MACE-MPA-0 (machine-learned potential) predicts that Zr2TiCr2N5 (R3m, no. 160) has a formation energy of -1.2 eV/atom.
MACE-MPA-0 (machine-learned potential) gives CoBa4 (Fdd2, no. 43) a formation energy of 0.2 eV/atom.
PET-OMAD-S (machine-learned potential) gives Au2GeSe3 (Cc, no. 9) a formation energy of -0.1 eV/atom.
PBEsol gives Fe4MnV5 (P4/mmm, no. 123) a formation energy of -0.2 eV/atom.
rVV10 gives HfVS2Se2 (P-3m1) a formation energy of -1.1 eV/atom.
optPBE-vdW predicts that MnCrSb2O8 (Cmmm, no. 65) (remark: doubtful: it includes the strain energy of another functional's geometry) has a formation energy of -1.7 eV/atom.
r2SCAN gives Al3InAsSb3 (Pmm2, no. 25) a formation energy of -0.3 eV/atom.
HSE06 predicts that V4InC2As (P-6m2) has a formation energy of -0.6 eV/atom.
TM predicts that NbMn2CoO6 (P1, no. 1) (remark: doubtful: it includes the strain energy of another functional's geometry) has a formation energy of -1.9 eV/atom.
LDA predicts that InMn2W (P4/mmm, no. 123) has a formation energy of 0.2 eV/atom.
PET-OMAD-S (machine-learned potential) predicts that Tl2Al2SeS3 (C2/m) has a formation energy of -0.8 eV/atom.
PBEsol gives MnNiPt6 (I4/mmm) a formation energy of -0.2 eV/atom.